[GW (G0W0@PBE)] hexagonal boron nitride, ε_[1-100] = +1.5%, uniaxial: calculated band gap = 5.0 eV; vs experimental value: unstrained BN (hexagonal, P63/mmc): band gap 6.4 eV (approximate)
[GFN1-xTB (tight binding)] Si5GeN8 (Cc), -1% (001) biaxial strain: calculated band gap = 4.2 eV
[HSEsol] In7AlP3Sb5 (P3m1), +1.6% (0001) biaxial strain: calculated band gap = 0.0 eV
[PBE] La3YO6 (R-3), -3% (0001) biaxial strain: calculated band gap = 3.8 eV
[HSE06+D3(BJ)] GeSi2N4 (Pm), ε_[010] = +1%, uniaxial: calculated band gap = 5.3 eV
[HSE06] PbSiP2 (P3m1): calculated band gap = 0.9 eV
[HSE06@PBE] GeSiO4 (P2/c): calculated band gap = 4.7 eV
[HSE06@PBE] BaCaSn2O6 (Imm2): calculated band gap = 3.2 eV